{"formula": "Mg3Cu2In", "sg": "P4/mmm, no. 123", "xc": "MACE-MPA-0 (machine-learned potential)", "remark": "without LO-TO splitting", "highest zone-center phonon [cm-1]": 244}
{"formula": "MoN2", "sg": "P63/mmc", "case": "at 10 GPa", "xc": "mBJ", "calculated band gap [eV]": 1.3}
{"formula": "Cs2NaInI4", "sg": "P2/m, no. 10", "xc": "TPSSh", "calculated smallest direct gap [eV]": 3.619}
{"formula": "ordered Sn0.375Ge0.625", "sg": "P-4m2, no. 115", "xc": "PBEsol", "calculated band gap [eV]": 0.0}
{"formula": "ZnInGaTe3S", "sg": "P1, no. 1", "xc": "HSE06", "mean distance from S to its 3 nearest neighbours [Å]": 2.409}
{"formula": "Cu2OSe", "sg": "I-42d, no. 122", "xc": "r2SCAN", "remark": "without LO-TO splitting", "highest zone-center phonon [cm-1]": 459}
{"formula": "CsAuS3", "sg": "C2/c, no. 15", "xc": "PBEsol", "shear modulus (Hill average) [GPa]": 6.38, "Young's modulus (Hill average) [GPa]": 16.48, "Poisson's ratio (Hill average)": 0.292, "longitudinal speed of sound in a polycrystal [km/s]": 2.071, "transverse speed of sound in a polycrystal [km/s]": 1.122}
{"formula": "CdHg2S3", "sg": "Cmc2_1, no. 36", "xc": "r²SCAN+D4", "formation energy [eV/atom]": -0.5}
{"formula": "MgCaS2", "sg": "R-3m, no. 166", "xc": "PBEsol+D3", "formation energy [eV/atom]": -2.0}
{"formula": "AgYZn4", "sg": "P6/mmm, no. 191", "xc": "HISS", "volume [Å³/atom]": 18}
{"formula": "CdI2-type hafnium diselenide", "case": "+3.6% [1-100]/[11-20] shear strain", "xc": "r²SCAN+D3(BJ)", "remark": "without LO-TO splitting", "highest zone-center phonon [cm-1]": 223}
{"formula": "HfMoNb2Ge2", "sg": "I4mm", "xc": "WC+SOC", "density of states within about 0.2 eV of the Fermi level [states/eV per atom]": 0.664}
{"formula": "ordered RhCd0.5Hg1.5", "sg": "Cmmm, no. 65", "xc": "PBEsol", "lowest optical phonon at the zone centre (negative if imaginary) [cm⁻¹]": 67.40}
{"formula": "Ti2Ag", "sg": "I4/mmm, no. 139", "xc": "rSCAN", "volume [Å³/atom]": 17}
{"formula": "Sc2CuGa3", "sg": "Pmm2, no. 25", "xc": "HSE06", "calculated band gap [eV]": 0.0}
{"formula": "NiB2", "sg": "Pmmn, no. 59", "xc": "HISS", "remark": "without LO-TO splitting", "highest zone-center phonon [cm-1]": 964}
{"formula": "Y2Cu3Si", "sg": "R-3m", "xc": "r2SCAN", "density of states within about 0.2 eV of the Fermi level [states/eV per atom]": 0.506, "Drude plasma energy (mean over directions) [eV]": 4.011, "Drude plasma energy (in the basal plane) [eV]": 3.636, "Drude plasma energy (along c) [eV]": 4.673, "resistivity times mean free path, ρλ (mean over directions) [10⁻¹⁶ Ω m²]": 14.98, "resistivity times mean free path, ρλ (in the basal plane) [10⁻¹⁶ Ω m²]": 16.92}
{"formula": "TiRh2Si", "sg": "Fmmm, no. 69", "xc": "r2SCAN", "density of states within about 0.4 eV of the Fermi level [states/eV per atom]": 0.484}
{"formula": "Li3VSe4", "sg": "P-43m", "xc": "PBEsol", "elastic constant C44 [GPa]": 1.68, "Poisson's ratio (Hill average)": 0.323, "longitudinal speed of sound in a polycrystal [km/s]": 2.374, "transverse speed of sound in a polycrystal [km/s]": 1.215, "elastic Debye temperature [K]": 132.7}
{"formula": "CuSc3N2S2", "sg": "P-4m2, no. 115", "case": "constrained to the CuIn3N2S2 lattice", "xc": "r2SCAN", "mean distance to the nearest neighbour [Å]": 2.231, "mean distance from the Sc site to its 4 nearest neighbours [Å]": 2.267}
{"formula": "Mo3Rh2Co", "sg": "P-6m2, no. 187", "case": "under an applied pressure of 8 GPa", "xc": "mBEEF", "magnetic moment [μB/atom]": 0.1}
{"formula": "aluminum vanadate", "sg": "F-43m, no. 216", "xc": "r2SCAN", "formation energy [eV/atom]": -2.9}
{"formula": "Mg3Pd4In2", "sg": "P-3m1, no. 164", "xc": "r2SCAN", "resistivity from phonons at 300 K (in the basal plane) [μΩ cm]": 8.004, "resistivity from phonons at 300 K (along c) [μΩ cm]": 14.61, "electron-phonon coupling constant λ": 0.372, "electrons' mean free path at 300 K [nm]": 12.44}
{"formula": "RbTaAs2", "sg": "I-42d, no. 122", "xc": "PBEsol", "volume [Å³/atom]": 35}